At the PET-OMAD-S (machine-learned potential) level, AgSbTeSe (R3m) shows a lowest zone-center optical phonon frequency (negative if imaginary) of 75.12 cm^-1.
According to PBE, wurtzite boron monoarsenide (P6_3mc) has a lowest zone-center optical phonon frequency (negative if imaginary) of 132.7 cm^-1 and a mean high-frequency relative permittivity of 9.684.
According to PET-MAD-S 1.6 (machine-learned potential), SrMgBr4 (P4/mmm) has a lowest zone-center optical phonon frequency (negative if imaginary) of -87.13 cm^-1.
At the GFN1-xTB (tight binding) level, BN (F-43m) (-1.5% uniaxial strain along [111]) shows a lowest zone-center optical phonon frequency (negative if imaginary) of 1009 cm^-1.
According to PET-OMAD-S (machine-learned potential), RbYS2 (R-3m) (+2% biaxial strain in the (11-20) plane) has a lowest zone-center optical phonon frequency (negative if imaginary) of 67.34 cm^-1.
According to PBEsol, monoclinic TiNb2TaC4 (P2/m) (+1.2% [010] uniaxial strain) has a lowest zone-center optical phonon frequency (negative if imaginary) of 130.2 cm^-1.
According to PBE, trigonal Ba2SrO3 (P-3m1) (1 GPa) has a lowest zone-center optical phonon frequency (negative if imaginary) of 57.99 cm^-1 and a mean high-frequency relative permittivity of 4.159.
According to PBEsol, zinc-blende gallium(III) antimonide (-1% (001) biaxial strain) has a lowest zone-center optical phonon frequency (negative if imaginary) of 226.3 cm^-1.